{"formula": "spinel Ge2SiN4", "xc": "RPBE", "remark": "doubtful: it includes the strain energy of another functional's geometry", "relative total energy vs. the orthorhombic Imma polymorph (form 1) [meV atom⁻¹]": 88.99}